Relaxed structures from a DFT study of F on O's site next to a vacancy of Mg in MgO (Fm-3m)

They can include metastable forms, forms that only their symmetry keeps from distorting, and reference structures, such as a clean host or a free molecule. Many lattices were held, and may come from another functional. Learned potentials proposed many of the starting structures, and made any amorphous part.

A supercell with the defect (1 F, 79 Mg and 79 O atoms, net moment 1 μB), relaxed in HSE06:
159
Lattice="4.2038 8.4076 -8.4076 8.4076 8.4076 4.2038 8.4076 -8.4076 4.2038" pbc="T T T"
Mg 4.257 6.304 -6.365
O 6.305 6.312 -6.179
Mg 6.304 8.348 -6.24
O 8.399 2.109 -4.209
Mg 10.504 2.101 -4.208
Mg 4.201 4.212 -4.202
O 6.302 4.192 -4.182
Mg 8.407 4.214 -4.203
O 10.511 4.196 -4.206
Mg 12.603 4.207 -4.205
O 4.191 6.309 -4.186
Mg 6.303 6.303 -4.171
O 8.418 6.309 -4.19
Mg 10.5 6.304 -4.213
O 6.301 8.421 -4.177
Mg 8.408 8.4 -4.2
O 10.512 8.418 -4.209
Mg 12.602 8.396 -4.206
O 8.401 10.502 -4.208
Mg 10.505 10.517 -4.208
O 10.488 12.6 -4.207
Mg 12.569 12.677 -4.206
O 12.482 14.719 -4.204
O 8.407 0.005 -2.102
Mg 10.505 -0.008 -2.102
O 12.633 -0.002 -2.124
O 2.104 2.079 -2.086
Mg 4.199 2.092 -2.096
O 6.302 2.095 -2.096
Mg 8.407 2.103 -2.102
O 10.514 2.095 -2.109
Mg 12.616 2.092 -2.108
O 14.711 2.08 -2.118
O 4.199 4.197 -2.094
Mg 6.304 4.198 -2.096
O 8.407 4.201 -2.102
Mg 10.511 4.198 -2.108
O 12.617 4.197 -2.11
Mg 14.712 4.207 -2.094
O 6.3 6.307 -2.092
Mg 8.407 6.307 -2.103
O 10.515 6.306 -2.112
Mg 12.614 6.304 -2.106
O 14.715 6.304 -2.104
O 8.407 8.413 -2.102
Mg 10.511 8.414 -2.11
O 12.618 8.416 -2.114
Mg 14.712 8.396 -2.093
Mg 8.408 10.51 -2.102
O 10.514 10.517 -2.111
Mg 12.615 10.527 -2.108
O 14.711 10.533 -2.129
Mg 10.508 12.621 -2.103
O 12.617 12.618 -2.108
Mg 14.712 12.676 -2.06
Mg 6.34 -2.105 0.003
O 8.418 -2.101 0.005
Mg 10.518 -2.103 -0.01
Mg 4.271 -0.06 0.001
O 6.333 0.013 0.004
Mg 8.415 0.007 0.002
O 10.515 0.01 0.003
Mg 12.609 -0.006 0.007
F 2.102 0.117 0.001
O 4.189 2.079 0.002
Mg 6.311 2.101 0.004
O 8.416 2.109 0.005
Mg 10.513 2.109 -0.004
O 12.61 2.101 0.001
Mg 14.709 2.099 0.005
Mg 2.102 2.184 0
Mg 4.212 4.206 0.001
O 6.304 4.196 0.002
Mg 8.408 4.214 -0.001
O 10.513 4.192 -0.022
Mg 12.614 4.212 -0.002
O 14.711 4.196 -0.003
Mg 16.809 4.197 -0.002
Mg 6.315 6.304 0.009
O 8.397 6.309 -0.015
Mg 10.512 6.303 -0.033
O 12.625 6.309 -0.018
Mg 14.705 6.304 0.009
O 16.805 6.306 -0.006
Mg 18.883 6.303 -0.003
Mg 20.951 8.347 -0.002
Mg 8.407 8.4 -0.005
O 10.514 8.421 -0.028
Mg 12.614 8.401 -0.007
O 14.708 8.418 -0.003
Mg 16.807 8.415 -0.002
O 18.89 8.421 -0.004
Mg 10.513 10.507 -0.005
O 12.613 10.509 -0.001
Mg 14.71 10.517 0.004
O 10.511 12.604 0.002
Mg 4.148 -2.103 2.044
O 10.51 6.313 1.973
Mg 10.511 8.349 2.036
Mg 6.308 -4.195 2.104
O 8.416 -4.211 2.107
Mg 10.511 -4.201 2.094
O 6.324 -2.099 2.115
Mg 8.411 -2.104 2.104
O 10.508 -2.104 2.103
Mg 12.609 -2.104 2.106
O 4.182 -0.003 2.081
Mg 6.312 -0.007 2.103
O 8.419 0.008 2.108
Mg 10.511 -0.012 2.093
O 12.605 0.009 2.113
Mg 14.711 0.007 2.109
Mg 4.197 2.092 2.097
O 6.307 2.101 2.103
Mg 8.414 2.12 2.106
O 10.512 2.125 2.129
Mg 12.607 2.12 2.108
O 14.708 2.109 2.111
O 4.196 4.197 2.097
Mg 6.303 4.212 2.1
O 8.414 4.21 2.107
O 12.606 4.21 2.107
Mg 14.715 4.214 2.102
O 16.815 4.201 2.102
Mg 10.51 4.27 2.061
O 6.288 6.309 2.089
O 14.728 6.309 2.091
Mg 16.815 6.306 2.102
O 18.902 6.309 2.112
O 8.43 8.405 2.123
O 12.59 8.405 2.124
Mg 14.717 8.399 2.102
Mg 8.465 6.304 2.158
Mg 12.556 6.305 2.16
O 8.423 -6.328 4.202
O 10.51 -4.195 4.204
O 8.409 -2.104 4.205
Mg 10.51 -2.107 4.204
O 12.61 -2.104 4.202
O 10.51 -0.024 4.204
Mg 12.621 -0.011 4.205
O 14.711 0.01 4.209
Mg 10.51 1.984 4.204
O 8.435 2.126 4.202
O 12.584 2.126 4.206
Mg 14.718 2.109 4.207
O 16.822 2.094 4.208
O 10.509 4.212 4.203
O 14.735 4.192 4.207
Mg 16.822 4.197 4.205
Mg 12.655 4.269 4.204
O 12.741 6.311 4.205
Mg 12.608 -2.104 6.303
O 12.6 0.008 6.299
Mg 14.707 -0.007 6.304
Mg 12.606 2.119 6.301
O 14.712 2.101 6.304
Mg 16.821 2.092 6.31
O 12.605 4.21 6.3
